Computed values

We ran r²SCAN on a (001) slab of PbS2 (Pnnm) (slab thickness = 10.9 Å) and found that its surface energy γ is 0.31 J/m2.
When the (100) surface of Ga4AlSb5 (I-4) (9.7 Å film) is calculated with HISS, the theoretical direct band gap is 1.327 eV. As measured, Al0.2Ga0.8Sb (alloy, F-43m) has a band gap of 0.94 eV (300 K, cast ingot, p-type 8.6e17 to 2.8e18 cm-3, optical).